First-principles data

crystal	system	functional	remark	carbon–hydrogen bond length [Å]	height z (z = 0 at the top heavy atom of the adsorbate-free surface) [Å]
OH-terminated α-cristobalite SiO2(101) bearing 4.9 single Si–OH groups per square nanometer	C atom (in C6H19AlN3; bonded to 3 H and N; C-N 1.48 Å; one of 2 alike) of reacted Al(NMe2)3 (turned into C6H19AlN3 (with H from the slab, on O)), at a coverage of 0.61/nm²	r2SCAN+rVV10	other products may be lower	1.09	2.0